Computed values

[detailed balance with unit sticking on rev-vdW-DF2] Al(C2H5)F2/D0_23-ZrAl3(110) (Al-terminated) (remark: this method missed its lab check on binding energies): log10 of the thermal desorption rate constant k_des in s⁻¹ at 200 °C = -3.5, log10 of the thermal desorption rate constant k_des in s⁻¹ at 300 °C = 0.2, log10 of the thermal desorption rate constant k_des in s⁻¹ at 400 °C = 2.8
[DD-RSH-CAM] cubic Sc2O3 in Ia-3, Mn_Sc defect, Wyckoff 8a site, 6-fold coordinated by O, mean neighbour distance 2.12 Å (remark: this charge state isn't settled): closest manganese–oxygen distance, charge state +4 = 1.86 angstrom, off-center displacement of Mn (charge state +4) = 0.10 angstrom, closest manganese–oxygen distance, charge state +1 = 1.94 angstrom, off-center displacement of Mn (charge state +1) = 0.00 angstrom, closest manganese–oxygen distance, charge state 0 = 1.98 angstrom, off-center displacement of Mn (charge state 0) = 0.00 angstrom